optB88-vdW//rev-vdW-DF2 gives the reaction Cu(iPr-amd)* → Cu(CH3CH(CH2)NC(CH3)NCH(CH3)CH3)* + H* on Al-terminated θ-CuAl2(001) precovered with 2.7 CH3CH(CH2)CH3 per nm² (1.83 nm² cell, iPr-amd: N,N'-diisopropylacetamidinate) (remark: the same calculation in rev-vdW-DF2 missed its lab check on clean surfaces' barriers; the surface itself rearranges; counts from the reactant's rearranged layer; the search may have missed a lower arrangement of the layer) an energy of the transition state relative to the gas-phase reactant of -2.87 eV and an energy of the transition state less that on the clean surface, both relative to the gas of 0.06 eV. HSE06 gives Mn on Ga's site next to Sc on Ga's site in wurtzite GaN in P63mc (charge +1, spin 3/2, about Cs symmetry, nucleus: Sc with 4 N at 2.04 to 2.12 Å, part of the defect, 3.16 Å from the atom with the most spin) (remark: transition-metal guests' couplings missed their lab check) an isotropic ⁴⁵Sc hyperfine coupling a of 2.34 MHz and an axial ⁴⁵Sc hyperfine coupling b (A∥ = a + 2b) of 0.68 MHz. r2SCAN+rVV10 predicts that a single niobium adatom on the bare NiSi(010) surface indexed in the Pnma setting with b as the smallest lattice parameter (remark: this method missed its lab check on metal adatoms; the adatom is only metastable, as it can enter the surface; the thin slab distorts; the surface is metastable, as it has a lower form) has an adsorption energy from the free atom (negative if bound) of -6.540 eV. PBEsol predicts that the band of the symmetric C-H stretch of CH2 bonded to C and Zn (mixed with the antisymmetric C-H stretch of CH3 bonded to C; one mode per cell) at the reacting site after the step ZnEt2 → ZnEt* + Et* on clean Rh(111) surface (supercell cross-section 1.0 nm²) (remark: such values missed their lab check in r2SCAN+rVV10; the product may have lower forms) has a harmonic wavenumber of 2953 cm-1. optB88-vdW//rev-vdW-DF2 gives the reaction Ru(CH2CHCHCH2)(PhEt)* → Ru(CH2CHCHCH2)* + PhEt* on Ru(10-11) (PhEt: ethylbenzene) (remark: the same calculation in rev-vdW-DF2 missed its lab check; an adsorbate's ring lies on the surface, and has nearly left its metal) an activation barrier from the adsorbed reactant of 0.18 eV. r²SCAN gives an O atom (bonded to 3 In and 1 Ga; 3.00 Å from the defect) at an O vacancy holding two H (charge +2; as one H on metal and a hydroxyl; the missing O was bonded to 2 In and 1 Ga; nearest metals Ga at 1.9 Å, In at 2.2 Å, In at 2.2 Å, In at 3.4 Å and In at 3.7 Å) in a-InGaO (In:Ga = 2:1) (remark: such values missed their lab check; a learned potential made the glass) a quadrupole coupling C_Q of ¹⁷O of -3.19 MHz and a field-gradient asymmetry η of 0.53. HISS predicts that the Al_Si–H complex near the Si(001)/SiO$_2$ interface (at a depth of 3.6 Å in the Si from interface 1) (remark: one site in one model; shallow levels aren't counted) has a stable charge across the gap of Si of 0.00 e. ωB97M-V/SMD//B3LYP-D4 gives the aqueous cleavage of the Ti-N bond of Ti(OOH)(OH)2-NHTi(OH)3 (a cluster model of titanium nitride in peroxide) by H2O2 (keeping its O-O bond) (with 3 extra explicit water molecules and 1 M etchant, route where the new group first attaches to the metal) (remark: this method missed its lab check; the vibrations don't confirm a saddle; includes the metal's uptake of water; the metal may hold too few waters; forms with a further bridge, which can be much lower, were left out) an electronic energy of the fourth transition state relative to the separated reactants (Ti-N breaks) of -77.1 kJ/mol.